crystal  symmetry  case  method  result
Mn2Ge  P63/mmc  sheared by +4.5% between the [0001] and [11-20] axes  PBEsol+DMFT  theoretical band gap 0.0 eV
K2TlCl3  Immm  -  SevenNet-0 (machine-learned potential)  lowest optical phonon at the zone centre (negative if imaginary) 30.39 cm⁻¹